- KCoO2 (P63/mmc, hexagonal): HSE06 electron band mass 1.24 m0
- CsCrSb2S7 (C2, monoclinic): OFR2 electron band mass 0.41 m0
- CaLaZn (I4mm, tetragonal): LDA density of electronic states g(E) within roughly 0.2 eV on either side of the Fermi level 0.812 states/eV per atom, mean Fermi speed 2.920 10⁵ m/s
- BaAg2SiSe2Te2 (Fmm2, orthorhombic), uniaxial ε_[001] = +3%, ε_⊥ = 0: r²SCAN elastic strain energy 2.842 meV/atom, stress along the uniaxial loading direction (positive for tension) 1.074 GPa